Computed values

gas-phase reaction TiOI2⁻ → TiOI + I⁻
functional: ωB97M-V//ωB97X-D3(BJ)
remark: not checked against measurements; unsure, as CCSD(T) disagrees
ΔE_diss(0 K): 2.81 eV

the gas-phase dissociation Hf(O)H⁻ → HfH⁻ + O
functional: ωB97M-V//ωB97X-D3(BJ)
remark: not checked against measurements
ΔE_diss(0 K): 8.88 eV

gas-phase dissociation Ge(OH)(acac)⁻ → Ge(acac)⁻ + OH, acac: acetylacetonato
functional: ωB97M-V//ωB97X-D3(BJ)
remark: not checked against measurements; a ground state's spin is unsure
ΔE_diss(0 K): 4.45 eV

the gas-phase dissociation MoO2(OiPr)⁻ → MoO(OiPr) + O⁻
functional: ωB97M-V//ωB97X-D3(BJ)
remark: not checked against measurements
ΔE_diss(0 K): 6.63 eV